Calculated properties

Formula & Theory & Remark & Ea relative to separately adsorbed reactants [eV] \\
\hline
the reaction CH2CHCHCH* + O* → CHCHCHCH* + OH* on Ru(0001) & r2SCAN+rVV10//rev-vdW-DF2 & the same calculation in rev-vdW-DF2 missed its lab check & 1.66 \\
reaction of adsorbed Cp with adsorbed atomic O to form adsorbed cyclo[CCHCHCHCH] and adsorbed OH on Mo(111) & RPBE//rev-vdW-DF2 & the barrier may be far too high, as the path may not begin at the reactant's lowest pose & 1.12 \\